Pt3Cu4 [C2/m], (100) surface, 15.6 Å film
functional: DFT (r2SCAN)
work function: 4.8 eV

BaMnN3 [No. 63], (100)-oriented surface, 4.2 Å slab
functional: DFT (r2SCAN)
work function: 2.2 eV

TiFeCoSn [F-43m], (110) surface, 4.2 Å film
functional: DFT (LDA)
work function: 4.5 eV

CoNi5Pt [No. 160], (11-20)-oriented surface, 5.1 Å slab
functional: DFT (PBEsol)
work function: 4.7 eV

In2IrO6 [No. 58], (001)-oriented surface, 17.4 Å slab
functional: TASK
work function: 4.7 eV

FeNiSi2Zr [No. 119], (100)-oriented surface, 7.4 Å slab
functional: DFT (r2SCAN)
work function: 4.5 eV

Ba2O4Ta [No. 139], (001)-oriented surface, 19.9 Å slab
functional: MGGAC
work function: 2.8 eV

AuMgSb, slab cut parallel to the (110) plane, ≈11-Å-thick layer, indices in the ordered crystal's lattice basis
functional: DFT (PBEsol)
work function: 4.2 eV

Ti2Ta, (10-11) film, about 9 Å thick, with Zr for the outermost Ti
functional: hybrid DFT (HSE06)
work function: 4.4 eV

Pt2NiCuAl6 [P3m1], (11-20) surface, 6.2 Å film
functional: DFT (PBEsol)
work function: 4.7 eV

AgAl2V [No. 123], (110)-oriented surface, 9.7 Å slab
functional: vdW-DF-C09
work function: 4.2 eV

AgAl2Co [No. 119], (100)-oriented surface, 11.0 Å slab
functional: v2-sregTM
work function: 4.1 eV